Computed values

According to r2SCAN+rVV10, rhombohedral BaSrZn₂ (space group R3m, no. 160) has a bulk elastic modulus of 17 GPa. At the r2SCAN+rVV10 level, monoclinic RbBaVS₄ (space group P2₁/m, no. 11) shows a bulk elastic modulus of 19 GPa. At the DFT (r2SCAN) level, Na₃Li₃Sc₂F₁₂ garnet shows a bulk elastic modulus of 45 GPa. At the r2SCAN+rVV10 level, Tl(IO3)3 (space group R-3) shows a bulk elastic modulus of 39 GPa. At the r2SCAN+U level, BaCoNb2O8 (space group P-1) shows a bulk elastic modulus of 46 GPa. At the DFT (r2SCAN) level, Mg4SnSi (space group P4/mmm) shows a bulk elastic modulus of 52 GPa. At the DFT (r2SCAN) level, triclinic La₂RhRuO₈ (space group P1̄, no. 2) shows a bulk elastic modulus of 90 GPa. According to DFT (r2SCAN), orthorhombic CaPd₂Si (space group Pnma, no. 62) has a bulk elastic modulus of 110 GPa.